Calculated properties

WTi8CrC10 (#12) | HSE06 hybrid DFT | near-Fermi-level density of states (DOS, window half-width ≈ 0.4 eV): 0.133 states/eV per atom | degree of spin polarisation around EF: -6.85 % | maximum spin magnetic moment on a single atom: 2.446 μ_B
stannite Cu2CdGeSe4 (I-42m), Rh substituting for Ge, 1 in 4 | HSE06 hybrid DFT (remark: doubtful: it includes the strain energy of another functional's geometry) | energy of substitution: 1.8 eV
(100) Pt2PdB surface (#63), 8.4 Å thick film | r2SCAN+SOC (remark: doubtful: it includes the strain energy of another functional's geometry) | E_surf: 1.8 J/m2
ZrCu9In2 (R-3m) | BEEF-vdW | near-Fermi-level density of states (DOS, window half-width ≈ 0.4 eV): 0.448 states/eV per atom
IrIn2BiO8 (Cmmm) | DFT (PBEsol) (remark: not the ground state) | magnetic moment per atom: 0.1 Bohr magnetons per atom
Co3Al4 (R3m), Ni substituting for Co (site 3 of 3), 16.7% Ni | r2SCAN meta-GGA | near-Fermi-level density of states (DOS, window half-width ≈ 0.4 eV): 0.563 states/eV per atom | degree of spin polarisation around EF: -37.41 % | net spin magnetisation per cell: 7.35 μ_B | maximum spin magnetic moment on a single atom: 1.732 μ_B
Ta3W2Mo2 (#2) | MACE-MPA-0 (machine-learned potential) | formation energy per atom: -0.1 eV atom⁻¹
MgFeO2 (#123) | SevenNet-l3i5 (machine-learned potential) | formation energy referenced to the Fm-3m phases of FeO and MgO: 91.28 meV per atom
Ag4Al7 (#1), Li_Ag (site 2 of 4), 1 in every 12 substituted | HSE06 hybrid DFT | energy of substitution: -0.5 eV
CaPtPdGa2 (#129), V_Ga^{0} (5-fold site), 30-atom simulation cell, with respect to the elemental phases | r2SCAN+D3(BJ) | E_form: 2.0 eV
Rb3KZn2Sn2 (Pm) | HSE06 hybrid DFT | theoretical width of the largest electronic gap close to EF: 0.767 eV | theoretical energy gap between occupied and unoccupied states: 0.767 eV
IrCo, (010)-oriented film, ~8 Å slab cut parallel to {0001} of the hexagonal parent structure, with Pt occupying the outermost Co sites | r2SCAN meta-GGA (remark: doubtful) | WF: 5.5 eV
Hf4TiSSe9, two-dimensional crystal | rSCAN | theoretical width of the largest electronic gap close to EF: 0.665 eV | theoretical energy gap between occupied and unoccupied states: 0.665 eV
PdAu4Ag4 (I4/mmm) | DFT (PBEsol) | near-Fermi-level density of states (DOS, window half-width ≈ 0.2 eV): 0.253 states/eV per atom
Sn5Ge3Si4 (#6), P_Sn (site 5 of 5), 1 in every 10 substituted | r2SCAN+rVV10+SOC | near-Fermi-level density of states (DOS, window half-width ≈ 0.4 eV): 0.171 states/eV per atom
L12 Pt3In (Pm-3m), Ge substituting for In, 1 in 8 | r2SCAN meta-GGA | unit-cell parameter a: 4.004 Å | average bond length at the dopant site (12 nearest neighbors): 2.800 Å | ΔV/V (per-atom volumes): -0.788 %
Hf4PtPd (#123), Zn_Pt, 1 in every 4 substituted | HSE06 hybrid DFT | near-Fermi-level density of states (DOS, window half-width ≈ 0.4 eV): 0.510 states/eV per atom
Ni3Ge (Pmmn), (100) surface, 8.1 Å film | r2SCAN meta-GGA | E_surf: 1.7 J/m2
(110) Ni3InAl2 surface (#123), 6.2 Å thick film | r2SCAN+rVV10 (remark: doubtful) | near-Fermi-level density of states (DOS, window half-width ≈ 0.2 eV): 0.548 states/eV per atom
(0001) Au3Sn3Bi surface (#148), 12.1 Å thick film | r2SCAN meta-GGA | WF: 4.6 eV
(110) BaMg3 surface (#225), 5.5 Å thick film | N12-SX | theoretical band gap: 0.0 eV
InAgGa2S4 (#87) | MN15-L | theoretical band gap: 0.7 eV
In2Te, (110)-oriented film, approximately 12 Å thick | DFT (PBEsol) | near-Fermi-level density of states (DOS, window half-width ≈ 0.2 eV): 0.360 states/eV per atom
Hf4SSeTe6 (Pm) | DFT-LDA | theoretical energy gap between occupied and unoccupied states: 0.000 eV
Ru5Ir6Co (#71) | DFT (PBEsol) (remark: without LO-TO splitting) | highest Γ-point phonon frequency: 242 cm⁻¹
(10-11) HfNi6Ge6 surface (#191), 11.4 Å thick film | vdW-DF-cx | theoretical band gap: 0.0 eV
Mg4La2PtPd (#38), Ba_La (next to 10 Mg and 3 Pd), 1 in every 6 substituted | DFT (PBEsol) | energy of substitution: 0.5 eV
α-ZrI2 (#11), two-dimensional crystal, 2 layers thick | r2SCAN+D3(BJ) | me*: 0.62 m₀
HfSnO4 (#47), La_Hf (site 2 of 2), 1 in every 4 substituted | r2SCAN+rVV10 | energy of substitution: 4.7 eV
Rb2KRhCl6 (#164), S_Cl, 1 in every 18 substituted | DFT (PBEsol) | net spin magnetisation per cell: 1 μ_B | maximum spin magnetic moment on a single atom: 0.400 μ_B
LiInP2O7 (#4), Na_Li, 1 in every 6 substituted | optB88-vdW (remark: doubtful: it includes the strain energy of another functional's geometry) | energy of substitution: 0.3 eV
L10 VIr, Ge_Ir, 1 in every 16 substituted | MS-PBEl (remark: doubtful: it includes the strain energy of another functional's geometry) | energy of substitution: 0.2 eV